{"compound": "melt-quenched amorphous InGaZnO4 (quench rate 270 K/ps)", "system": "O atom (neighbours Ga at 1.84 Å (which has 4 O), Zn at 2.02 Å (4 O), In at 2.03 Å (4 O); 3.01 Å from the defect) at an O vacancy (charge 0; the missing O was bonded to 1 In and 2 Zn; nearest metals Zn at 1.7 Å, Zn at 1.7 Å, In at 2.5 Å, Ga at 3.6 Å and Zn at 3.6 Å), broadening of 1 eV, energy axis shifted so the ZnO peak matches experiment", "method": "r2SCAN with half a core hole", "remark": "such values missed their lab check; a learned potential made the glass", "rising-edge energy at 0.25 Mb in the O K-edge absorption spectrum [eV]": 530.74, "spectral centroid Ec of the oxygen K-edge absorption in the range 528 to 548 eV [eV]": 538.79, "location of the 1st of 5 maxima in the O K-edge absorption cross-section [eV]": 531.4, "energy of the 2nd of 5 peaks in the O K-edge XANES [eV]": 535.0, "energy of the 3rd of 5 absorption maxima at the oxygen K edge [eV]": 539.2, "4th peak energy in O K-XANES (of 5 peaks) [eV]": 543.6}
{"compound": "amorphous indium gallium zinc oxide with an atomic ratio of In:Ga:Zn = 2:3:1", "system": "O atom (neighbours Ga at 1.83 Å (which has 4 O), Zn at 1.93 Å (4 O), Zn at 2.02 Å (4 O), Zn at 2.19 Å (5 O)), non-defective cell, melt-quench realization 2, spectrum broadened by 1 eV, photon energies calibrated using the experimental ZnO peak", "method": "r2SCAN with half a core hole", "remark": "such values missed their lab check; a learned potential made the glass", "rising-edge energy at 0.25 Mb in the O K-edge absorption spectrum [eV]": 532.95, "spectral centroid Ec of the oxygen K-edge absorption in the range 528 to 548 eV [eV]": 538.76, "location of the 1st of 3 maxima in the O K-edge absorption cross-section [eV]": 535.9, "energy of the 2nd of 3 peaks in the O K-edge XANES [eV]": 537.4, "energy of the 3rd of 3 absorption maxima at the oxygen K edge [eV]": 543.0}
{"compound": "amorphous gallium-zinc oxide (1:2 Ga:Zn)", "system": "O atom (neighbours Ga at 1.84 Å (which has 5 O), Ga at 1.93 Å (6 O), Zn at 2.05 Å (4 O), Zn at 2.11 Å (4 O)), non-defective cell, melt-quench realization 5, spectrum broadened by 1 eV, photon energies calibrated using the experimental ZnO peak", "method": "LAK with a full core hole on r2SCAN geometries", "remark": "such values missed their lab check; a learned potential made the glass", "rising-edge energy at 0.25 Mb in the O K-edge absorption spectrum [eV]": 532.40, "spectral centroid Ec of the oxygen K-edge absorption in the range 528 to 548 eV [eV]": 539.34, "location of the 1st of 4 maxima in the O K-edge absorption cross-section [eV]": 534.6, "energy of the 2nd of 4 peaks in the O K-edge XANES [eV]": 539.3, "energy of the 3rd of 4 absorption maxima at the oxygen K edge [eV]": 542.2, "4th peak energy in O K-XANES (of 4 peaks) [eV]": 546.0}